First-principles data

| Formula | Symmetry | System | Theory | ⁷³Ge NQCC (eQV_zz/h) [MHz] | Asymmetry parameter η | Voronoi spin population of the atom [electrons] | l = 0 projected spin population in the atom's PAW sphere [electrons] | p contribution to the site's PAW-sphere spin magnetisation [electrons] | Nd↑ − Nd↓ in the atom's PAW sphere [electrons] |
|---|---|---|---|---|---|---|---|---|---|
| rutile germanium(IV) oxide | P42/mnm | Fe dopant on a Ge site (Fe_Ge), charge -1, spin 5/2, about D2h symmetry, nucleus: Ge with 6 O at 1.83 to 1.92 Å, 3.44 Å from the atom with the most spin, mean of 4 alike | HSE06 | 27.0 | 0.62 | 0.003 | 0.001 | 0.002 | 0.001 |